Simulation summary

r-BN, applied [1-100]–[11-20] shear of +1.5%
functional: r2SCAN+rVV10
energy relative to the unstrained cell: 2.258 meV/atom
shear stress: 5.477 GPa

titanium ruthenium molybdenum nitride (TiRu2MoN4) [#164], under 12 GPa pressure
functional: r2SCAN meta-GGA
volume: 9.6 Å³ per atom